DFT results

When the reaction MoH2Cp2* + H* → MoHCp2* + H2* on Si-terminated tetragonal MoSi2(112) precovered with 7.3 H per nm² (1.65 nm² cell) is calculated with optB88-vdW//rev-vdW-DF2 (remark: the same calculation in rev-vdW-DF2 missed its lab check on clean surfaces' barriers; the surface itself rearranges), the Ea relative to separately adsorbed reactants is 1.03 eV.